Calculated properties

crystal	system	method	remark	ΔE_B(Al 2p3/2) relative to the substrate line [eV]
hydroxylated α-Al2O3(0001), with 15.3 bridging OH per nm²	Al atom (bonded to 3 O, and to O of the surface) of intact adsorbed Al(OiPr)3, coverage 0.73 per nm²	HSE06 ΔSCF on r2SCAN+rVV10 geometries	its lab check passed, but had no case like this	0.76